Simulation summary

Compound  Case  Functional  ¹³C Fermi contact term a [MHz]  ¹³C anisotropic hyperfine parameter b (A∥ = a + 2b) [MHz]  N↑ − N↓ in the atom's Voronoi cell [electrons]
4H-silicon carbide  V(C)–F(C), 4H polytype, charge 0, spin 1/2, on the quasi-cubic site of C and the quasi-cubic site of C, about C1 symmetry, nucleus: C with 4 Si at 1.86 to 1.89 Å, 4.57 Å from the atom with the most spin  DD-PBE0 on HSE06 geometries  25.7  0.78  0.012
cubic diamond (carbon)  point defect Cl(C), charge -2, spin 1/2, about Cs symmetry, nucleus: C with 3 C at 1.48 to 1.49 Å and 1 Cl at 2.06 Å, with the most spin  DD-PBE0 on HSE06 geometries  166  59.3  0.493